CuGaSr2 [P2_1/m]
functional: r2SCAN
ωp: 2.25 eV
r.m.s. Fermi speed: 3.40 ×10⁵ m/s
figure of merit ρ0λ: 38.8 ×10⁻¹⁶ Ω m²
ωp,min: 1.19 eV
maximum plasma energy ħω_p: 3.38 eV
resistivity–mean free path product along the best axis: 19.4 ×10⁻¹⁶ Ω m²

AgS3SnY [Pnma]
functional: r2SCAN
mean Bader basin volume V_Bader of Ag: 19.3 Å³
mean Bader basin volume V_Bader of Y: 14.5 Å³
mean Bader basin volume V_Bader of Sn: 24.3 Å³
mean Bader basin volume V_Bader of S: 28.9 Å³

Cl3FK2Ni [Immm]
functional: HSE06
largest unsigned sphere-projected magnetic moment among nickel sites: 1.69 μ_B

Tc3Ru [P63/mmc]
functional: r2SCAN
shortest Tc–Tc bond length: 2.67 Å
shortest Tc–Ru bond length: 2.69 Å

AgAu2Mg3Y3 [P-62m]
functional: r2SCAN
DOS at EF with SOC: 0.67 per eV per atom

Pt14TiV [P4/mmm]
functional: r2SCAN
shortest Pt–Pt bond length: 2.72 Å
shortest V–Pt bond length: 2.72 Å
shortest Ti–Pt bond length: 2.73 Å

Au3Si [Pmmn]
functional: r2SCAN
⟨q_Bader⟩(Au): -0.30 e
⟨q_Bader⟩(Si): 0.89 e

Ba6O18PtRu3Y2 [P3m1]
functional: r2SCAN shifted to the HSE06 gap
refractive index in the long-wavelength limit: 2.38
electronic dielectric constant: 5.65
real refractive index (589 nm): 2.56
long-wavelength Δn: 0.285
birefringence Δn at 589 nm: 0.789
optical absorption edge at 1 μm⁻¹ (direct transitions only): 1.49 eV

CoIr [I4_1/amd]
functional: r2SCAN
ΔHf: 0.1 eV per atom

Nb2MoRu5B2 [P4/mbm]
functional: r2SCAN
g(EF): 0.28 per eV per atom

marcasite-type ruthenium diphosphide [Pnnm]
functional: r2SCAN shifted to the HSE06 gap
calculated onset energy in excess of the band gap Eg: 0.74 eV
optical absorption edge at 10 μm⁻¹ (direct transitions only): 2.23 eV
α at 589 nm (direct transitions only): 6.5 per μm
ideal solar conversion efficiency of a 0.5 micron thick PV cell without phonon-assisted absorption: 13.4 %

Rb2Pb2USe6 [C2/m]
functional: HSE06
calculated smallest direct band-gap energy Eg,dir: 1.81 eV
calculated band gap with SOC: 1.47 eV
calculated smallest direct gap including spin–orbit coupling (SOC): 1.53 eV

B6BaLi3NaO12 [R-3]
functional: r2SCAN
energy above the hull (EAH): 0.0 meV atom⁻¹
cohesive energy: 6.10 eV per atom
density: 3.03 g cm⁻³

Cl2OSc2 [C2/m]
functional: r2SCAN+rVV10
B/G: 1.81
longitudinal elastic wave velocity (vl): 4.65 km s⁻¹
S-wave velocity VS: 2.62 km s⁻¹
Debye sound velocity vD: 2.92 km s⁻¹
Debye temperature TD: 322 K
minimum lattice thermal conductivity: 0.76 W/m-K

Ca4MgSe5 [R-3m]
functional: HSE06
calculated band gap: 3.0 eV

CoEr2Ge2 [C2/m]
functional: r2SCAN
volume: 19 Å³/atom